First-principles data

indium monophosphide (InP), B incorporated on the P sublattice, charge state -2, free-carrier scattering neglected by PBEsol (partly with r2SCAN force constants) + T-matrix and Boltzmann transport (remark: the same calculation in r2SCAN missed its lab check on dopants that give free carriers; the defect's scattering is probably a little low) → phonon thermal conductivity at 300 K and a defect density of 1 × 10¹⁷ cm⁻³ 51.1 W/m·K, kL (300 K, defect conc. 1e18 cm⁻³) 50.6 W/m·K, phonon thermal conductivity at 300 K and a defect density of 1 × 10¹⁹ cm⁻³ 46.6 W/m·K, κ_latt(300 K) at a defect concentration of 1×10²⁰ cm⁻³ 31.2 W/m·K, lattice thermal conductivity at 300 K for a defect concentration of 1 × 10²¹ cm⁻³ 16.5 W/m·K
alpha-Si3N4 [P31c], Pt on Si's site, on the 6c site with 4 N neighbours at a mean 1.74 Å by G₀W₀@r2SCAN + r2SCAN relaxation energies (remark: spin-orbit coupling matters here, and is left out; less sure for a partly filled d or f shell; an unsure finite-size correction; the host's gap may be too narrow; not converged with the cell's size; not checked against measurements) → transition level ε(2−/3−) measured from the VBM 4.54 eV, transition level ε(3−/4−) measured from the VBM 4.83 eV
single F dopant replacing a host atom 4.4 Å under the Ir(111) surface by rev-vdW-DF2 → vertical offset of F above the highest atoms of the clean substrate -4.91 Å, off-center displacement of F 0.51 Å, shortest d(F–Ir) 2.39 Å, Bader effective charge of F -0.64 e, max. host atom displacement 0.06 Å
the reaction NH3* → NH2* + H* on Si-terminated TaSi2(10-12) by rev-vdW-DF2 → TS N···H distance (bond cleavage) 1.54 Å, ν‡ (magnitude of the imaginary frequency, fixed slab) 1146 cm-1, q_ads(TS), net Bader charge -0.63 e, ZPE correction to Ea,fwd -0.22 eV
the aqueous oxidation of the Ge-Si bond of Ge(OSiH3)2(SiH3)-SiH3 (a cluster model of SiGe under its native oxide) by H2O2, 3 further explicit waters, etchant at 1 mol/L, multistep oxidation by ωB97M-V/SMD//B3LYP-D4 (remark: this method missed its lab check) → electronic complexation energy (reactant complex minus separated reactants) -41.1 kJ/mol, electronic energy of the first transition state relative to the separated reactants (Si-O forms, Ge-Si breaks and H transfer) 44.1 kJ/mol, electronic energy of the intermediate relative to the separated reactants (with the bond broken and nothing in its place) -9.3 kJ/mol, electronic energy of the second transition state relative to the separated reactants (Ge-O forms, O-O breaks and 2 H transfers) 29.7 kJ/mol, electronic energy of the exit-channel complex relative to the separated-reactant asymptote -492.9 kJ/mol
gas-phase dissociative ionization e⁻ + CoCp(CNMe) → Co(CNMe)⁺ + Cp + 2 e⁻, CNMe: methyl isocyanide by B2GP-PLYP-D3(BJ)//ωB97X-D3(BJ) (remark: not checked against measurements) → 0 K thermochemical threshold energy 9.61 eV
Li2PdGa [F-43m], r2SCAN structure by DFT (r2SCAN) → product of bulk resistivity and electron mean free path, ρ₀λ, for constant mean free path 8.26 ×10⁻¹⁶ Ω m²
perovskite SrTiO3 with 1 C for Ti in 4 formula units, stress-free, space group P1, pseudocubic axes a ≤ b ≤ c by DFT (PBEsol) (remark: not checked against measurements; omits the quantum motion that keeps real SrTiO3 non-polar; includes local shifts around the defects) → mean Ti polar displacement along the a axis 0.102 Å, mean polar displacement Δ_Ti along b 0.148 Å, average c-axis polar displacement of titanium atoms 0.066 Å
the gas-phase dissociative electron attachment e⁻ + GaMe2(NCO) → GaMe2 + NCO⁻ by CCSD(T)//ωB97X-D3(BJ) (remark: not checked against measurements) → 0 K thermochemical threshold energy 1.20 eV
diffusion of the Ti self-interstitial along the coincidence interface of C54 TiSi2(001) with Ru(0001), matched at 1:3 surface cells, rotated by 29.9°, Ru strained by 2% and 1.4%, with a the shortest axis and c the longest by DFT (PBEsol) (remark: the same calculation in r2SCAN missed its lab check; an idealized interface; metastable, as the host can rebuild around the defect; the defect's lowest form includes an antisite, and might come apart) → segregation energy of the defect from the TiSi₂ lattice interior (negative = trapped at the boundary) -0.49 eV
zinc monoxide (ZnO), Ta incorporated on the Zn sublattice, +3 charge state, 1 × 10²⁰ defects per cm³, excluding scattering by free carriers, isotropic average by r2SCAN + T-matrix and Boltzmann transport (remark: this method missed its lab check on dopants that give free carriers; the defect's scattering is probably a little low) → lattice thermal conductivity at 300 K with defect scattering from force-constant changes only 22.0 W/m·K
wolfram (W) [No. 229], free-standing (100) slab, 1.75 nm thick,, 11-atomic-layer-thick film by RPBE on rescaled r2SCAN geometries (remark: this method missed its lab check on elements' work functions) → work function 3.92 eV
N on O's site in amorphous InGaZnO4 (cooled at 3 K/ps), Fermi level at the conduction band minimum, against ½N2 and ½O2 by DFT (r2SCAN) (remark: a learned potential made the glass; not checked against measurements, and a related check on crystals missed) → standard deviation of the site-dependent formation energy for the charge state q = +1 0.39 eV, standard deviation of the site-dependent formation energy for the charge state q = -1 0.31 eV
(0001) face of ruthenium with 25% of its hcp hollows filled by oxygen in a 2×2 superstructure, Si atom (in Cl2Si; bonded to 2 Cl, and to O and Ru of the surface) of reacted SiHCl3 (split into Cl2Si (on O and Ru), H (on Ru) and Cl (on Ru)), surface coverage 0.99 nm⁻² by RPBE ΔSCF on r2SCAN+rVV10 geometries (remark: its lab check passed, but had no case like this; other products may be lower) → Si 2p3/2 core-electron binding energy (CEBE) from EF on a scale anchored to one measured line 100.63 eV
dissociation of gaseous SiF into Si and F atoms by r2SCAN-D4//ωB97X-D3(BJ) (remark: not checked against measurements) → bond dissociation energy (BDE) at 0 K 6.04 eV
gas-phase ion-pair formation e⁻ + 4-MeC6H4NH2 → C7H7⁺ (SMILES Cc1cc[c]cc1) + NH2⁻ + e⁻, parent molecule: 4-methylaniline by ωB97M-V//ωB97X-D3(BJ) (remark: not checked against measurements) → 0 K thermochemical threshold energy 11.77 eV
electron-induced dipolar dissociation of gaseous CoClBr₂ into Cl⁻ and CoBr₂⁺ by PBE0-D3(BJ)//ωB97X-D3(BJ) (remark: not checked against measurements; a ground state's spin is unsure) → 0 K thermochemical threshold energy 8.44 eV
Pd adatom on a freestanding 1T-phase HfS₂ monolayer by dielectric-dependent range-separated hybrid r2SCAN (remark: such values missed their lab check) → transition level ε(1+/0) measured from the VBM 0.58 eV, transition level ε(1+/0) measured down from the CBM 2.48 eV, CTL (+1/0) w.r.t. vacuum -6.92 eV
otherwise H-saturated Si(001)(2×1), reaction SiH2Cl2(g) → SiHCl2* + H* (dissociative adsorption) at neighbouring atoms of two dimers in one row (bare Si and bare Si), 2.36 nm² surface cell by HSE06-D3(BJ)//r2SCAN+rVV10 (remark: not checked against measurements) → adsorption energy before reaction, E(adsorbed) − E(separated) -0.58 eV, overall reaction energy, from the separated reactants to the product -2.78 eV
wurtzite BeO [P63mc], H on O's site, charge -1, H relaxed off the site, like an interstitial beside a vacancy, no free-carrier scattering, 1e20 defects/cm³, averaged over directions by PBEsol (partly with r2SCAN force constants) + T-matrix and Boltzmann transport (remark: the same calculation in r2SCAN missed its lab check on dopants that give free carriers; the defect's scattering is probably a little low) → lattice thermal conductivity at 300 K with defect scattering from force-constant changes only 163 W/m·K
SiMe3Cl adsorbed on hydroxylated bixbyite In2O3(111), with 3.4 bridging OH per nm², molecular adsorption, coverage 0.56 nm⁻² by r2SCAN+rVV10 (remark: not checked against measurements; at best metastable, as a reacted form is lower in r2SCAN+rVV10) → E_ads (negative for stable adsorption) -0.68 eV
the reaction SiH3CH2CHCH2* → CH2CHCH2* + SiH3* on Si-terminated MnP-type RhSi(011) (axes b < a < c) by rev-vdW-DF2 (remark: not checked against measurements) → reaction energy with each species adsorbed separately -0.98 eV
α-quartz SiO2(0001) with 9.7 geminal silanols per nm², reaction O-H* + HfCl4 → O-HfCl3* + HCl (first ligand exchange), 1.44 nm² surface cell by RPBE//r2SCAN+rVV10 (remark: not checked against measurements) → adsorption energy before reaction, E(adsorbed) − E(separated) 0.47 eV, energy of reaction between isolated reactants and isolated products 0.58 eV, energy of the separated products relative to the separated reactants, at the best site found 0.35 eV, reaction energy from separated reactants to adsorbed products, before desorption 0.76 eV, desorption energy of the gas-phase product -0.18 eV
hydroxylated α-Al₂O₃(0001) with a bridging OH density of 15.3 nm⁻², band of the umbrella of CH3 bonded to Si (3 modes per cell) at the reacting site after the step O-H* + SiMe3(NMe2) → O-SiMe3* + HNMe2, cell area 1.4 nm² by r2SCAN+rVV10 (remark: not checked against measurements; the product may have lower forms) → IIR per cell (E ⊥ surface) 28 km/mol
reaction Ti(N(CH3)2)2Cp(NH)* → Ti(HN(CH3)2)(N(CH3)2)CpN* on N/Ti-terminated TiN(100) by harmonic transition-state theory on r2SCAN+rVV10//rev-vdW-DF2 (remark: the same calculation in rev-vdW-DF2 missed its lab check on barriers; a much lower path may exist) → log10 k_fwd (s⁻¹) at 200 °C -8.2, log10 k_fwd (s⁻¹) at 300 °C -4.1, log10 k_fwd (s⁻¹) at 400 °C -1.1, log10 of the reverse rate constant in s⁻¹ at 300 °C 5.9
AuTe2I [Pmma], r2SCAN structure, axes b < c < a by r2SCAN + SOC + Boltzmann transport with a constant mean free path (remark: the same calculation in r2SCAN missed its lab check; without dispersion, so weakly bound layers or chains may lie too far apart; its Fermi surface is small, so slight doping could change this greatly; so anisotropic that a polycrystal's value can lie far from the mean) → ordinary Hall effect (OHE) coefficient in a weak a-axis magnetic field at 295 K (negative for electrons) 56.9 ×10⁻¹⁰ m³/C, normal Hall coefficient at 295 K (low field along b, negative for n-type conduction) -309 ×10⁻¹⁰ m³/C, low-field ordinary Hall coefficient RH at 295 K for B ∥ c -72.5 ×10⁻¹⁰ m³/C, ordinary ⟨RH⟩ (295 K, B → 0, orientation average) -108 ×10⁻¹⁰ m³/C
t-Hf₀.₅Zr₀.₅O₂:Y (P42/nmc) with 12.5% Y on the cation sublattice and 3.12% charge-compensating V_O on the O sublattice, in-plane lattice fixed to the polar phase's (001) plane at 0% biaxial strain, most stable orientation of this phase, one Hf₁₄Zr₁₄Y₄O₆₂ special quasirandom structure by r2SCAN+rVV10 (remark: the tetragonal cell is distorted, and is tetragonal only on average) → effective coordination of Y atoms 7.7, average bond length of Y 2.331 Å, effective coordination of Hf atoms 6.5, average bond length of Hf 2.134 Å, effective coordination of Zr atoms 6.5, average bond length of Zr 2.144 Å
monoclinic hafnium(IV) oxide, As incorporated on the O sublattice, charge 0, spin 1/2, on the O site with 3 Hf at a mean 2.08 Å, about C1 symmetry, nucleus: O with 3 Hf at 2.02 to 2.27 Å, 2.64 Å from the atom with the most spin by hybrid DFT (HSE06) (remark: this charge is never the stable one) → ¹⁷O principal hyperfine coupling constant (smallest in magnitude) -8.79 MHz, intermediate-magnitude principal value of the ¹⁷O hyperfine tensor -9.04 MHz, principal component of A(¹⁷O) with the largest absolute value -41.9 MHz, core correction A1c to the ¹⁷O Fermi-contact hyperfine coupling 9.14 MHz
3R-MoS2 [R3m], interstitial W by r2SCAN+rVV10 → Q_Bader(W), q = +2 1.41 e, Q_Bader(W), q = +1 1.31 e, Q_Bader(W), q = 0 1.25 e
t-ZrO₂:B (P42/nmc) with 6.25% B on the cation sublattice and 1.56% charge-compensating V_O on the O sublattice, unstressed, disorder represented by a single Zr₃₀B₂O₆₃ quasirandom cell by r2SCAN+rVV10 (remark: the tetragonal cell is distorted, and is tetragonal only on average) → mean B charge state from Bader partitioning, positive for electron loss 2.43 e, mean Zr charge state from Bader partitioning, positive for electron loss 2.69 e, mean O charge state from Bader partitioning, positive for electron loss -1.36 e
a Si vacancy near the interface of pseudomorphic Si0.75Ge0.25 on Si(001), 0.7 Å into the Si from interface 1, at a site bonded to 4 Si by hybrid DFT (HSE06) (remark: one site in one model; a nearby site is lower; a lower state of another sort isn't counted; this method missed its lab check) → energy of the 0/-1 transition level relative to the valence-band edge of Si₀.₇₅Ge₀.₂₅ 0.47 eV, energy from the 0/-1 defect transition level up to the Si₀.₇₅Ge₀.₂₅ CBM 0.45 eV, ε(0/-1) − E_VBM, Si 0.73 eV, distance of the (0/-1) trap level below EC of Si 0.40 eV, energy of the -1/-2 transition level relative to the valence-band edge of Si₀.₇₅Ge₀.₂₅ 0.53 eV, energy from the -1/-2 defect transition level up to the Si₀.₇₅Ge₀.₂₅ CBM 0.38 eV
bare Mo(110) versus amorphous Si₃N₄ with 4.3 NH₂ and 4.3 NH per nm², initial uptake of MoCl5 after the inhibitor imidazole (100 Pa; a layer with a one-molecule gap in each cell wherever it stays), P_prec = 10 Pa by transition-state theory on optB88-vdW//r2SCAN+rVV10 (no better than guessing on published processes) (remark: r2SCAN+rVV10 missed its lab check on sticking probabilities; first steps on ideal surfaces, not a film's selectivity; one patch of a glass that a learned potential made; the slab has a lower form; this approach missed its lab check on selectivity; uptake on Mo(110) may be too high; uptake on Si3N4 is rough) → log10 of the uptake rate ratio of Mo(110) to Si₃N₄ at 250 °C 0.0, log10 of the uptake rate ratio of Mo(110) to Si₃N₄ at 400 °C 0.0, log10 of the uptake rate ratio of Mo(110) to Si₃N₄ at 550 °C 0.4